DFT results

Within r²SCAN, B<sub>2</sub>CaO<sub>6</sub>Pb(10-14) surface (No. 148) is found to have a surface energy per unit area of 0.78 J m⁻².
B2 RuTi(110) surface was studied in r²SCAN, where its surface energy per unit area equals 2.81 J m⁻².
A (11-1)-oriented surface of manganese iron silicide MnFeSi<sub>2</sub> (No. 4) was studied in r²SCAN, where its surface energy per unit area equals 2.02 J m⁻².
InN<sub>4</sub>PZn<sub>2</sub>(010) surface (No. 31) was studied in r2SCAN+rVV10, where its surface energy per unit area equals 1.43 J m⁻².